With r2SCAN with a full core hole, we obtain for an O atom (neighbours Ga at 1.82 Å (which has 4 O), Ga at 1.91 Å (5 O), Ga at 2.01 Å (6 O)) in amorphous gallium zinc oxide with an atomic Ga:Zn ratio of 5:1 (quenched sample no. 7, free of defects, convolved with a 1 eV broadening function, energies calibrated on the observed peak of ZnO) (remark: such values missed their lab check; a learned potential made the glass) an O K-edge absorption threshold (taken at a cross-section of 0.25 Mb) of 532.93 eV, a centroid energy of the O K-edge absorption spectrum between 528 and 548 eV of 539.04 eV, a X-ray absorption peak energy E$_{p}$ (O K edge, 1st of 2 peaks) of 534.6 eV and a position of the 2nd of 2 oxygen K-edge absorption peaks of 538.9 eV.
With r2SCAN with a full core hole, we obtain for an O atom (neighbours Ga at 1.85 Å (which has 4 O), Ga at 1.90 Å (3 O), In at 2.16 Å (5 O); 2.93 Å from the defect) at an O vacancy (charge 0; the missing O was bonded to 1 In, 1 Ga and 1 Zn; nearest metals Ga at 1.6 Å, Zn at 1.6 Å, In at 1.9 Å, Ga at 3.5 Å and Ga at 3.6 Å) in amorphous InGaZnO4 (cooled at 3 K/ps) (1 eV broadening, energy scale calibrated to ZnO's measured peak) (remark: such values missed their lab check; a learned potential made the glass) an O K-edge absorption threshold (taken at a cross-section of 0.25 Mb) of 532.06 eV, a centroid energy of the O K-edge absorption spectrum between 528 and 548 eV of 538.91 eV, a X-ray absorption peak energy E$_{p}$ (O K edge, 1st of 3 peaks) of 533.6 eV, a position of the 2nd of 3 oxygen K-edge absorption peaks of 538.9 eV and a hν at O K-edge XAS peak 3 of 3 of 543.0 eV.